compound & case & functional & remark & ¹⁷O NMR quadrupolar coupling parameter C_Q [MHz] & electric field gradient asymmetry parameter \\
\hline
InGaZnO4 (amorphous, low density, 5.24 g/cm³) & O atom (bonded to 1 In, 1 Ga and 2 Zn at 1.94 to 2.17 Å), defect-free, quenched sample 2 & DFT (r2SCAN) & such values missed their lab check; a learned potential made the glass & 1.67 & 0.37 \\